First-principles data

When the aqueous half-reaction [RuF4(H2O)2]⁻ + e⁻ ⇌ [RuF4(H2O)2]²⁻ is calculated with ωB97M-V/C-PCM//B3LYP-D4 with no outer waters and a literature proton hydration energy (remark: the same calculation in ωB97M-V/SMD missed its lab check), the standard reduction potential E° versus the standard hydrogen electrode is -1.19 V.
We ran r²SCAN-D4/SMD//B3LYP-D4 with 12 explicit outer waters on the aqueous half-reaction [RuO4]⁻ + H2O + e⁻ ⇌ [RuO3(OH)2]²⁻ (remark: the method's mean absolute error on like measurements is 0.30 V) and found that its standard reduction potential E° versus the standard hydrogen electrode is 0.70 V.